Simulation summary

Q: What does PBEsol give for Ni2CoV3Si3(11-20) surface (P3m1, No. 156) (7.4 Å thick film)?
A: The E_surf is 1.86 J m-2.

Task: estimate the r2SCAN+SOC result for Hf incorporated on the Cu sublattice in Cu3Au-type Cu3Pt (site fraction 1/24) (remark: doubtful: it includes the strain energy of another functional's geometry).
Answer: ΔE_sub -1.85 eV

Q: What does HSE12+SOC give for GaZn2Hf2(110) surface (Cmmm, No. 65) (8.0 Å thick film) (remark: doubtful: it includes the strain energy of another functional's geometry)?
A: The E_surf is 2.11 J m-2.

Task: estimate the MACE-MPA-0 (machine-learned potential) result for Ti incorporated on the Zr sublattice in VZr2Hf2S10 (C2/m, No. 12) (site fraction 1/4) (remark: doubtful: it includes the strain energy of another functional's geometry).
Answer: ΔE_sub 0.67 eV

Q: What does r2SCAN give for Na incorporated on the Zr sublattice in ordered Hf0.5Zr0.5B2 (P6/mmm, No. 191) (site fraction 1/4)?
A: The ΔE_sub is 4.42 eV.

Task: estimate the PET-OMat-S (machine-learned potential) result for Al3NbTi2(100) surface (Cmmm, No. 65) (9.9 Å thick film).
Answer: E_surf 1.64 J m-2

Q: What does r2SCAN+SOC give for Hf incorporated on the Mo sublattice in gamma-MoC (P-6m2, No. 187) (site fraction 1/18)?
A: The near-Fermi-level density of states (DOS, window half-width ≈ 0.4 eV) is 0.283 states/eV per atom.

Task: estimate the HSE06 result for the (11-20) surface of InGa2AlP4 (P3m1) (9.8 Å film).
Answer: E_surf 0.69 J m-2

Q: What does PBEsol+DMFT give for NiNaO2(010) surface (P21/c, No. 14) (9.0 Å thick film)?
A: The maximum long-time d-shell magnetic moment in the paramagnetic phase is 1.806 μ_B and the largest instantaneous d-shell moment m_inst is 1.874 μ_B.

Q: What does PBEsol give for the (100) surface of ZrCoCu2 (I4/mmm) (3.6 Å film)?
A: The E_surf is 2.05 J m-2.

Q: What does vdW-DF-cx give for LaScCu4 (P6/mmm)?
A: The calculated energy gap is 0.00 eV.

Q: What does PET-MAD-S 1.6 (machine-learned potential) give for AlPd2Zr3 (P4/mmm, No. 123) (remark: doubtful: it relaxed to a cell whose proportions differ from the given one's by over 8%)?
A: The bulk elastic modulus is 115 GPa.